Calculated properties

interstitial O in a non-crystalline In-Ga-Zn mixed oxide (In:Ga:Zn = 3:1:1 by moles of metal), site giving a peroxo group in the 0 state, bound through one O to two In at 2.19 and 2.25 Å and through the other to Zn at 2.05 Å and In at 2.23 Å, E$_{F}$ at the CB edge, μ_O taken from ½O$_{2}$; HSE06 (relaxed in HSE06) (remark: a learned potential made the glass; not checked against measurements, and a related check on crystals missed; one site in one model); defect formation energy, q = 0: 0.88 eV; defect formation energy, q = -1: 0.64 eV
(CH3)3CNH adsorbed on Si-terminated Mo3Si(110); RPBE//rev-vdW-DF2 (remark: the same calculation in rev-vdW-DF2 missed its lab check); formation energy E$_{f}$ with respect to gaseous CH$_{4}$, NH$_{3}$ and H$_{2}$: 3.23 eV
cyclo-CCHCHCHCHCH adsorbed on Ni(111); RPBE//rev-vdW-DF2 (remark: the same calculation in rev-vdW-DF2 missed its lab check); ΔE$_{form}$ (ref. CH$_{4}$(g) and H$_{2}$(g)): 8.20 eV
substitutional N on the O site in amorphous In-Zn-O (In:Zn = 5:1), E$_{F}$ at CBM, vs. ½N$_{2}$ and ½O$_{2}$, original O-site coordination: 1 Zn (1.93 Å) + 2 In (2.10, 2.14 Å); HISS (remark: a learned potential made the glass; not checked against measurements, and a related check on crystals missed; one site in one model); defect formation energy, q = +1: 4.67 eV; defect formation energy, q = -1: 4.44 eV
CHCHCHCHC adsorbed on Al/Ir-terminated IrAl(110); r²SCAN+rVV10//rev-vdW-DF2 (remark: the same calculation in rev-vdW-DF2 missed its lab check); ΔE$_{form}$ (ref. CH$_{4}$(g) and H$_{2}$(g)): 6.53 eV
atomic O adsorbed on Mo(110) precovered with 4.5 N(CH3)2 per nm², 1.12 nm² cell; rev-vdW-DF2 (remark: this method missed its lab check on clean surfaces); ΔE$_{form}$ (ref. H$_{2}$O(g) and H$_{2}$(g)): -1.72 eV; adsorption energy difference from the bare surface (positive if weaker): 0.11 eV
Ni(EtCp) adsorbed on Si-terminated NiSi2(111); RPBE//rev-vdW-DF2 (remark: the same calculation in rev-vdW-DF2 missed its lab check); formation energy E$_{f}$ with respect to solid nickel and gaseous CH$_{4}$ and H$_{2}$: 7.45 eV
CH$_{3}$C(CH$_{2}$)N adsorbed on the Co/Si-terminated CoSi(100) surface; r²SCAN+rVV10//rev-vdW-DF2 (remark: the same calculation in rev-vdW-DF2 missed its lab check; the energy of spin polarization is rev-vdW-DF2's; the slab's lower magnetic state isn't used); formation energy E$_{f}$ with respect to gaseous CH$_{4}$, NH$_{3}$ and H$_{2}$: 2.86 eV
cyclo-C(CCH)CHCH(O)CHCH adsorbed on Ru(10-11); rev-vdW-DF2 (remark: this method missed its lab check); formation energy E$_{f}$ with respect to gaseous CH$_{4}$, H$_{2}$O and H$_{2}$: 5.89 eV
CH$_{3}$C(C)CH$_{3}$* on Si-terminated Mo$_{5}$Si$_{3}$(110); RPBE//rev-vdW-DF2 (remark: the same calculation in rev-vdW-DF2 missed its lab check); ΔE$_{form}$ (ref. CH$_{4}$(g) and H$_{2}$(g)): 4.18 eV
one N atom replacing one O atom in amorphous In-Ga-Zn oxide (In:Ga:Zn atomic ratio 1:1:4), E$_{F}$ at CBM, vs. ½N$_{2}$ and ½O$_{2}$, original O-site coordination: 1 Ga (1.82 Å) + 2 Zn (1.89, 1.92 Å); DD-PBE0 (remark: a learned potential made the glass; not checked against measurements, and a related check on crystals missed; a single hole may be bound too weakly; one site in one model); defect formation energy, q = 0: 4.41 eV
substitutional F on the O site in amorphous Ga-Zn-O (Ga:Zn = 2:1), O site, originally CN = 4 with r(O–Ga) = 1.85, 2.03 Å and r(O–Zn) = 2.12, 2.15 Å, E$_{C}$ − E$_{F}$ = 0, w.r.t. ½F$_{2}$ and ½O$_{2}$; r2SCAN meta-GGA (remark: a learned potential made the glass; not checked against measurements; one site in one model; includes a lasting rearrangement of the glass); defect formation energy, q = -1: 0.77 eV
adsorbed CH$_{3}$CH(CH$_{3}$)NC(CH$_{3}$)NC(CH$_{2}$)CH$_{2}$ on Cu(111); r²SCAN+rVV10//rev-vdW-DF2 (remark: the same calculation in rev-vdW-DF2 missed its lab check); formation energy E$_{f}$ with respect to gaseous CH$_{4}$, NH$_{3}$ and H$_{2}$: 7.94 eV
surface-bound Ti(CH$_{2}$)(CH$_{3}$) on (210)-oriented TiSi (silicon termination, axial lengths b < c < a); rev-vdW-DF2 (remark: this method missed its lab check); formation energy E$_{f}$ with respect to solid titanium and gaseous CH$_{4}$ and H$_{2}$: 0.99 eV
interstitial O in amorphous In-Zn oxide (In:Zn = 1:5), at a site where it rests at charge 0 as a peroxide ion, with O bonded to Zn at 2.05 Å, In at 2.39 Å, and O bonded to Zn at 2.03 Å, Zn at 2.22 Å, Fermi level at the conduction band minimum, against ½O2; r2SCAN meta-GGA (remark: a learned potential made the glass; not checked against measurements, and a related check on crystals missed; one site in one model); defect formation energy, q = 0: 0.25 eV; defect formation energy, q = -2: -0.30 eV
adsorbed NHN on W(110); r²SCAN+rVV10//rev-vdW-DF2 (remark: the same calculation in rev-vdW-DF2 missed its lab check); ΔE$_{form}$ (ref. NH$_{3}$(g) and H$_{2}$(g)): -0.39 eV
CH$_{3}$N* on Si-terminated t-WSi$_{2}$(112); RPBE//rev-vdW-DF2 (remark: the same calculation in rev-vdW-DF2 missed its lab check); formation energy E$_{f}$ with respect to gaseous CH$_{4}$, NH$_{3}$ and H$_{2}$: 1.06 eV
N on O's site in amorphous In-Ga-Zn oxide (In:Ga:Zn = 1:4:1), at an O site originally bonded to Zn at 1.96 Å, Zn at 1.98 Å, Ga at 2.02 Å, In at 2.17 Å, Fermi level at the conduction band minimum, against ½N2 and ½O2; DD-PBE0 (remark: a learned potential made the glass; not checked against measurements, and a related check on crystals missed; one site in one model); defect formation energy, q = -1: 3.09 eV
interstitial F in a non-crystalline In-Ga-Zn mixed oxide (In:Ga:Zn = 2:1:3 by moles of metal), fluoride site in the -1 state, cation–F distances 2.02 Å (Zn), 2.14 Å (In), 2.40 Å (Zn), E$_{F}$ at the CB edge, vs. ½F$_{2}$; HSE06 hybrid DFT (remark: a learned potential made the glass; not checked against measurements; one site in one model); defect formation energy, q = -1: -3.28 eV
atomic H on Cl-precovered Rh(111) (4.0 Cl/nm²), cell cross-section 1.01 nm^2; r²SCAN+rVV10//rev-vdW-DF2 (remark: the same calculation in rev-vdW-DF2 missed its lab check on clean surfaces; the slab's lower magnetic state isn't used); formation energy w.r.t. H$_{2}$ gas: -0.44 eV; adsorption energy difference from the bare surface (positive if weaker): 0.20 eV
interstitial H2O (molecular or as 2 OH) in low-density amorphous InGaZnO$_{4}$ (ρ = 5.53 g/cm³), at a site beside a void where it rests at charge 0 as two hydroxyls, with O bonded to Zn at 1.92 Å, In at 2.13 Å, and O bonded to Zn at 1.89 Å, Zn at 1.93 Å, Fermi level at the conduction band minimum, against water vapour; r2SCAN meta-GGA (remark: a learned potential made the glass; not checked against measurements, and a related check on crystals missed; without dispersion; one site in one model); defect formation energy, q = 0: -1.13 eV
N on O's site in amorphous Ga-Zn oxide (Ga:Zn = 1:2), at an O site originally bonded to Ga at 1.82 Å, Zn at 1.92 Å, Zn at 1.99 Å, Fermi level at the conduction band minimum, against ½N2 and ½O2; HSE06 hybrid DFT (remark: a learned potential made the glass; not checked against measurements, and a related check on crystals missed; a single hole may be bound too weakly; one site in one model); defect formation energy, q = 0: 4.45 eV
interstitial-type H defect near the boundary of non-crystalline ZrO$_{2}$ on non-crystalline SiO$_{2}$, on the a-ZrO$_{2}$ side, 4.6 Å from interface 1, bonds: 1 O at charge +1, 3 Zr at charge -1, Fermi level at the valence band maximum of a-ZrO$_{2}$, chemical potential from H$_{2}$ molecules; HISS (remark: one site in one model; the H stays a proton, with its electrons on the stack's own atoms; not checked against measurements); formation energy (q = 0): 1.73 eV
CH3CH2C adsorbed on Si-terminated ZrSi2(021) (axes c < a < b); optB88-vdW//rev-vdW-DF2 (remark: the same calculation in rev-vdW-DF2 missed its lab check); ΔE$_{form}$ (ref. CH$_{4}$(g) and H$_{2}$(g)): 1.95 eV